Simulation summary

Task: estimate the DFT (r2SCAN) result for a dangling bond on Si bonded to two C and one O, near the interface between SiO2 and the underlying 3C-SiC(001) (0.8 Å into the 3C-SiC from interface 1) (remark: one site in one model; one charge is only metastable; the same calculation in HSE06 failed its lab check).
Answer: transition level above valence band of 3C-SiC (0/-1) 2.30 eV